Calculated properties

crystal	space group	system	theory	remark	ionization energy [eV]
AlGeO3	P-31m	(11-20) surface, 9.7 Å film	r2SCAN+D3(BJ)-ATM	-	7.77
In2PbF4	-	neutral Pb vacancy in a sheet, 28-atom cell	r2SCAN+rVV10	doubtful	5.32
InAl4P4As	R3m	(11-20)-oriented surface, slab thickness = 5.9 Å	HISS	-	6.18
SrGaTaO5	C2/c	(010)-oriented surface, slab thickness = 9.2 Å	N12-SX	-	6.50
Na2Li2PbSb2	-	(10-11)-oriented film, ~8 Å thick, indexed on the ordered crystal's axes	HSEsol	-	3.93
Ba2SrSn2Sb4	C2/m	(010)-oriented surface, slab thickness = 10.7 Å	DFT-r2SCAN	-	3.28
GaB2P2Sb	P3m1	(11-20)-oriented surface, slab thickness = 7.2 Å	DFT-PBEsol	-	4.90
ZnSiO3 ilmenite	-	(11-20)-oriented surface, slab thickness = 4.8 Å	HISS	-	8.64
GdCuOSe	P4/nmm	(100) surface, 3.9 Å film	DFT-r2SCAN	-	4.13
LiAuH2	R-3m	(11-20)-oriented surface, slab thickness = 4.7 Å	mTASK	-	5.06
MgCd3HgTe5	Cm	(010)-oriented surface, slab thickness = 6.9 Å	DFT-HSE06	-	5.75
MgMoN2	P63/mmc	(11-20)-oriented surface, slab thickness = 7.2 Å	r2SCAN+D3(BJ)	-	3.66
FrKCl2	R-3m	(11-20)-oriented surface, slab thickness = 4.7 Å	DFT-HSE06	-	6.71
Ca2PbBr6	P-31m	(10-10)-oriented surface, slab thickness = 12.6 Å	DFT-HSE06	-	7.12
Mo2SSe2Te	-	sheet	TASK	doubtful	5.46
Ag2SnSe2Te	Cmc21	(010) surface, 3.8 Å film	DFT-r2SCAN	-	5.23